TiRh5Ga4 (space group P4/mmm)
functional: DFT-r2SCAN
absorption cross section per unit volume of a small sphere in water from 400 to 700 nm: 14 μm²/μm³
absorption cross section per unit volume of a small sphere in water from 700 to 1350 nm: 5.6 μm²/μm³

LiTmSn (space group P6₃mc, hexagonal)
functional: DFT-r2SCAN
absorption cross section per unit volume of a small sphere in water from 400 to 700 nm: 17 μm²/μm³
absorption cross section per unit volume of a small sphere in water from 700 to 1350 nm: 3.7 μm²/μm³

ScPd₂Au₈ (space group C2/m, monoclinic)
functional: DFT-r2SCAN
absorption cross section per unit volume of a small sphere in water from 400 to 700 nm: 18 μm²/μm³
absorption cross section per unit volume of a small sphere in water from 700 to 1350 nm: 5.1 μm²/μm³

Cu₂SeF (space group C2/m, monoclinic)
functional: DFT-r2SCAN
absorption cross section per unit volume of a small sphere in water from 400 to 700 nm: 25 μm²/μm³
absorption cross section per unit volume of a small sphere in water from 700 to 1350 nm: 21 μm²/μm³

U₄Al₇Si₅ (space group I4/mmm, tetragonal)
functional: DFT-r2SCAN
absorption cross section per unit volume of a small sphere in water from 400 to 700 nm: 13 μm²/μm³
absorption cross section per unit volume of a small sphere in water from 700 to 1350 nm: 4.3 μm²/μm³

Ba2Mg3AgGe4 (space group P-4m2)
functional: DFT-r2SCAN
absorption cross section per unit volume of a small sphere in water from 400 to 700 nm: 15 μm²/μm³
absorption cross section per unit volume of a small sphere in water from 700 to 1350 nm: 11 μm²/μm³

Y₂TaIr₄Ge₃ (space group P-4m2, tetragonal)
functional: DFT-r2SCAN
absorption cross section per unit volume of a small sphere in water from 400 to 700 nm: 11 μm²/μm³
absorption cross section per unit volume of a small sphere in water from 700 to 1350 nm: 6.0 μm²/μm³

Ti₅P₃ (space group P6₃/mcm, hexagonal)
functional: DFT-r2SCAN
absorption cross section per unit volume of a small sphere in water from 400 to 700 nm: 18 μm²/μm³
absorption cross section per unit volume of a small sphere in water from 700 to 1350 nm: 4.4 μm²/μm³

Ni₃Al₁₅Ge₄ (space group Im-3m, cubic)
functional: DFT-r2SCAN
absorption cross section per unit volume of a small sphere in water from 400 to 700 nm: 8.0 μm²/μm³
absorption cross section per unit volume of a small sphere in water from 700 to 1350 nm: 2.4 μm²/μm³

AuGeSb2 (space group I-42d)
functional: r2SCAN+rVV10
absorption cross section per unit volume of a small sphere in water from 400 to 700 nm: 15 μm²/μm³
absorption cross section per unit volume of a small sphere in water from 700 to 1350 nm: 7.6 μm²/μm³

CaAu12 (space group I4/mmm)
functional: DFT-r2SCAN
absorption cross section per unit volume of a small sphere in water from 400 to 700 nm: 27 μm²/μm³
absorption cross section per unit volume of a small sphere in water from 700 to 1350 nm: 3.5 μm²/μm³

ScAgAuGa (space group F-43m)
functional: DFT-r2SCAN
absorption cross section per unit volume of a small sphere in water from 400 to 700 nm: 21 μm²/μm³
absorption cross section per unit volume of a small sphere in water from 700 to 1350 nm: 3.3 μm²/μm³